Calculated properties

crystal  space group  case  method  maximum PF/τ at room temperature [×10¹⁰ W/(m K² s)]  maximum PF/τ at 600 K [×10¹⁰ W/(m K² s)]  maximum PF/τ at 900 K [×10¹⁰ W/(m K² s)]
Sr3Hf2TiO9  P-3m1  electrons  r2SCAN + spin-orbit coupling  21  53  72